{"compound": "SnSi5Ge6", "space_group": "Pm, no. 6", "system": "neutral point defect Ge_i, pure-element reservoirs, 24-atom supercell", "method": "PBEsol", "remark": "doubtful: it includes the strain energy of another functional's geometry", "E_form [eV]": 2.67}
{"compound": "InAlS3", "space_group": "R-3", "system": "neutral Al vacancy, 30-atom cell, from the pure elements", "method": "PBE", "E_form [eV]": 4.64}
{"compound": "BaFe2Al9", "space_group": "P6/mmm", "system": "neutral Fe vacancy, 24-atom cell, from the pure elements", "method": "PBE", "remark": "doubtful: it includes the strain energy of another functional's geometry", "E_form [eV]": 1.45}
{"compound": "Zr4CN3", "space_group": "P4/mmm, no. 123", "system": "neutral point defect V_Zr (site 3 of 3), 32-atom supercell at +2.4% equibiaxial strain parallel to (001), pure elements as reservoirs", "method": "LDA", "remark": "doubtful", "E_form [eV]": 5.49}